* Hg₃In₃As₂PSe₃ (space group Cm): r2SCAN+rVV10 (remark: doubtful: it includes the strain energy of another functional's geometry) energy of mixing ΔE_mix (reference states: HgInAsSe and HgInPSe, both in space group R3m) 0.238 meV per atom